First-principles data

Within ωB97M-V/SMD//B3LYP-D4, aqueous HF–HCl etching of the Si-O bond of Si(OH)2-O in the ring cluster Si(OH)2O(SiH2O) (model of strained SiO2) (3 further explicit waters, etchant at 1 mol/L, its parts already together, associative path) (remark: this method missed its lab check; no saddle was found, so a constrained structure stands in for it) is found to have an electronic energy of TS2 (Si-O bond cleavage and H transfer) relative to the separated reactants of -84.3 kJ/mol.
Within ωB97M-V/SMD//B3LYP-D4, aqueous-phase scission of the silicon–germanium bond in Si(GeH3)(SiH3)(OH)-GeH3 (a molecular model for SiGe) by the OH⁻ ion (3 further explicit waters, etchant at 1 mol/L, associative path) (remark: this method missed its lab check; no saddle was found, so a constrained structure stands in for it) is found to have a second-step (Si–Ge bond scission) transition-state electronic energy relative to the reactants at infinite separation of -58.6 kJ/mol.